DFT results

With r2SCAN ΔSCF on r2SCAN+rVV10 geometries, we obtain for a surface Zn atom (bonded to 3 O, and to N of the adsorbate; 1.1 Å below the adsorbate-free surface's top heavy atom; one of 2 alike) beside the adsorbed product of the step O-H* + ZrCp(NMe2)3 → O-Zr(C5H5)(NMe2)2* + HNMe2 on hydroxylated w-ZnO(0001) with a bridging OH coverage of 5.6 nm⁻² (coverage 0.92 per nm²) (remark: its lab check passed, but had no case like this; the slab has an unscreened polarization field; the slab's own field lowers the top's lines by roughly 0.2 eV against the substrate's; its calibration, in a metal, may not carry over; the product may have lower forms) a binding energy Eb of the zinc 2p3/2 level with respect to the vacuum level of the surface without adsorbates (calibrated to one measured line) of 1024.11 eV.